| compound | space group | system | lab value | theory | remark | result |
|---|---|---|---|---|---|---|
| FeNiB2 (100) surface | Pmn2_1, #31 | film 4.6 angstroms in thickness | - | PBE | doubtful | density of states within about 0.2 eV of the Fermi energy 0.465 states/eV per atom |
| Ag | Fm-3m | (001) surface, 12.2 Å film | work function = 4.64 eV (fcc, single crystal, (001) face) | LDA | - | E_vac − E_F 4.67 eV |
| ordered Ga2Se1.5S1.5 | P1, #1 | - | - | PBE+D4 | - | electron band mass 0.17 m_e |
| c-BAs | - | B_As× defect, As-rich case, periodic cell with 32 atoms | - | LDA | doubtful: it includes the strain energy of another functional's geometry | defect formation enthalpy ΔH_f 2.86 eV |